The (1 1 1) surface plane of AuCu3-type LaPd₃ (7.3 Å film) was studied in PBE, where its density of states within about 0.2 eV of the Fermi level equals 0.455 states/eV per atom.
FeCoB [Ima2] was studied in r²SCAN, where its density of states within about 0.2 eV of the Fermi level equals 0.485 states/eV per atom, its spin polarisation near the Fermi level equals -55.74 % and its largest spin moment on one atom equals 2.497 μB.